- decomposition of surface-bound CH3CH2CH2CH to surface-bound CH3CH2CH2C and hydrogen adatom on Ru(0001): optB88-vdW//rev-vdW-DF2 (remark: not checked against measurements) reaction energy for separately adsorbed reactants and products -0.71 eV
- reaction Ru(acac)2(CO)* → Ru(acac)(CO)* + acac* on Al-terminated RuAl(100), acac: acetylacetonate: rev-vdW-DF2 (remark: this method puts whole depositions too far uphill) reaction energy for separately adsorbed reactants and products -0.20 eV
- H-terminated GaN(0001), reaction InCH3(g) + H* → InH(CH3)* (insertion in a surface bond) at a surface Ga atom, three-quarters of the surface atoms H-terminated, A = 1.05 nm² per cell: HSE06-D3(BJ)//r2SCAN+rVV10 (remark: not checked against measurements; other bonds change too) energy change on going from the separated reactants to the product -2.29 eV
- HCO* → CO* + H* step on the Ni-terminated δ-Ni2Si(100) slab (axes b < a < c): optB88-vdW//rev-vdW-DF2 (remark: not checked against measurements) reaction energy for separately adsorbed reactants and products -0.75 eV
- W(110) with 0.9 F/nm² on the terrace, etch step *WF3 + *F → WF4(g) (the W is an adatom, and takes F from the terrace), periodic surface cell, 1.13 nm² in area: rev-vdW-DF2//r2SCAN+rVV10 (remark: not checked against measurements; a structure isn't fully relaxed) reaction energy to the separated products 4.59 eV, E_des of the gaseous product 4.30 eV
- AlH3Cl_ads + MoOCl3_ads → MoHOCl3_ads + AlH2Cl_ads over Mo(110): optB88-vdW//rev-vdW-DF2 (remark: this method puts whole depositions too far uphill; a bond is so stretched that an adsorbate may be little more than its pieces) reaction energy for separately adsorbed reactants and products 0.03 eV
- clean Cu(111) surface, reaction Hf(OtBu)4 → Hf(OtBu)3* + OtBu* (Hf(OtBu)4 = tetrakis(tert-butoxo)hafnium) at a full inhibitor layer of acetylacetone (enol) (bound by Hacac → C5H7O2* + ½ H2; 2.7 per nm²), less one molecule per cell,, 1.48 nm² of surface per supercell: optB88-vdW//r2SCAN+rVV10 (remark: not checked against measurements; a product has no bond to the surface, and might desorb; includes a rearrangement of the surface; the inhibitors move aside, over an unknown barrier) final-state energy with products adsorbed, relative to reactants at infinite separation -2.16 eV
- Si(100)-(2×1), with one H on each dimer atom, etch step F2(g) → F (on a further Si) + F (on a further Si), with the surface's Si-Si parted (the first reaction of F2 near the Si-Si dimer bond of (*O)2(*SiH)SiH; O inserted in two of its back bonds), 1.18 nm² cell: rev-vdW-DF2//r2SCAN+rVV10 (remark: not checked against measurements) energy change from the separated reactants to the product -6.68 eV
- a-Si3N4 surface bearing 4.3 NH2 groups and 4.3 NH groups per nm², reaction C5H7O2* + H2 → Hacac + H* at a full inhibitor layer of acetylacetone (enol) (bound by Hacac + NH2* → C5H7O2* + NH3; 3.4 per nm²), 1.16 nm² of surface per supercell: HSE06-D3(BJ)//r2SCAN+rVV10 (remark: r2SCAN+rVV10 missed its lab check on layers' densities and losses; its edge-sharing tetrahedra may be unusually reactive; one patch of a glass that a learned potential made; the slab has a lower form) final-state energy with products adsorbed, relative to reactants at infinite separation 0.08 eV, E(separated products) − E(separated reactants) 0.76 eV, by-product desorption energy 0.68 eV
- SiCl4(a) → SiCl3(a) + Cl(a) on the Si-terminated (10-12) face of TaSi2: optB88-vdW//rev-vdW-DF2 (remark: not checked against measurements) reaction energy for separately adsorbed reactants and products -0.98 eV
- surface dissociation step Al(CH3)F2* + * → Al(CH3)F* + F* on Al/Co-terminated CoAl(110): rev-vdW-DF2 (remark: this method puts whole depositions too far uphill) reaction energy for separately adsorbed reactants and products 0.54 eV
- amorphous SiO2 with 4.1 OH per nm², reaction C4H11O3Si* + H* → Si(nBu)(OH)3 at a full inhibitor layer of butyltrihydroxysilane (bound by Si(nBu)(OH)3 + H* → SiC4H11O2* + H2O; 2.8 per nm²), 1.45 nm² cell: rev-vdW-DF2//r2SCAN+rVV10 (remark: r2SCAN+rVV10 missed its lab check on layers' densities and losses; one patch of a glass that a learned potential made; the slab has a lower form) heat of reaction at the DFT energy level (ΔE), to adsorbed products 1.41 eV, reaction energy to the separated products 2.75 eV, by-product desorption energy 1.34 eV
- AlN(0001) with 3/4 ML NH2 and 1/4 ML NH3 on the top-layer Al atoms, reaction NH2* + EtOH → OEt* + NH3 (EtOH = ethanol), 1.00 nm² of surface per supercell: ωB97M-V//r2SCAN+rVV10 (remark: not checked against measurements; the gaseous product is hardly bound there; the polar slab has an unscreened field) final-state energy with products adsorbed, relative to reactants at infinite separation 2.35 eV
- the reaction CHC* → CH* + C* on Si-terminated CoSi2(111): optB88-vdW//rev-vdW-DF2 (remark: not checked against measurements; the surface itself rearranges) reaction energy for separately adsorbed reactants and products 1.51 eV
- reaction Ti(N(CH3)2)2Cl2* + Al(N(CH3)2)2* → Al(N(CH3)2)2Cl* + Ti(N(CH3)2)2Cl* on Al-terminated γ-TiAl(110): optB88-vdW//rev-vdW-DF2 (remark: this method puts whole depositions too far uphill) reaction energy for separately adsorbed reactants and products -0.11 eV
- the reaction HCl* → Cl* + H* on Si-terminated ZrSi2(021) (axes c < a < b): RPBE//rev-vdW-DF2 (remark: not checked against measurements) reaction energy for separately adsorbed reactants and products -1.85 eV